DFT results

crystal & space group & system & functional & remark & principal ⁹¹Zr hyperfine value (smallest in size) [MHz] & principal ⁹¹Zr hyperfine value (middle in size) [MHz] & principal ⁹¹Zr hyperfine value (largest in size) [MHz] \\
\hline
monoclinic ZrO$_{2}$ & No. 14 & N$_{O}$–Ti$_{Zr}$ pair, charge +2, spin 1/2, on the O site with 3 Zr at a mean 2.09 Å, about C1 symmetry, nucleus: Zr with 7 O at 2.02 to 2.29 Å, 3.07 Å from the atom with the most spin & HSE & hardly checked against measurements for such a metal; the isotropic part is numerically unsure by about 3 MHz; the isotropic part lacks core polarization & -17.0 & -17.4 & -26.6 \\